Task: estimate the r2SCAN result for FeGeMn₂ (I4/mmm).
Answer: volume 13.0 Å³ per atom

Q: What does r²SCANh give for NaCuCd3S4 (R3m)?
A: The calculated least direct gap is 0.87 eV, the density is 4.56 g/cm³ and the energy above competing phases is 9 meV/atom.

Q: What does evGW0 give for wurtzite-derived beryllium silicon nitride?
A: The calculated band gap is 7.29 eV.

Q: What does HSE06 give for BeCaN₃V (P2₁)?
A: The magnetic moment is 0.00 μB per atom.

Q: What does PBE give for europium(II) fluoride (Fm3̄m)?
A: The largest atomic moment is 6.75 μB, the magnetisation is 1.61 T, the size of the spin polarisation at Fermi level is 96 % and the lead of parallel spins over the best other order is 0.9 meV per magnetic atom.

Q: What does r2SCAN give for AgCrCsTe₂ (Cccm)?
A: The volume is 32.5 Å³ per atom.

Task: estimate the PBE result for Li2FeCrO4 (C2/c).
Answer: magnetic moment 0.00 μB per atom

Q: What does r²SCAN+U give for Mn₂NiO₆W (R3)?
A: The largest atomic moment is 4.15 μB, the magnetisation is 0.00 T and the lead of parallel spins over the best other order is -28.7 meV per magnetic atom.

Task: estimate the r²SCAN+rVV10 result for CsAuCl2 (Cccm).
Answer: energy above competing phases 71 meV/atom

Q: What does r2SCAN give for NaAlMo2O8 (P-3m1)?
A: The bulk modulus is 59 GPa.

Q: What does r2SCAN give for Be₄N₄NaY (I4/mcm)?
A: The volume is 10.6 Å³ per atom.

Task: estimate the PBE result for magnesium chromate (F4̄3m) (spin-paired calculation).
Answer: formation energy -2.13 eV per atom
Experiment gives MgCrO4 (phase not stated) a formation enthalpy of -318.3 kcal/mol.